Calculations on Ti3S5Se (space group R3) with r²SCAN+D3(BJ)-ATM+SOC yield a density of states within about 0.2 eV of the Fermi level of 0.083 states/eV per atom. Calculations on HfIn2Zn (space group I-4m2) with GGA-PBEsol yield a volume of 20 Å³ per atom.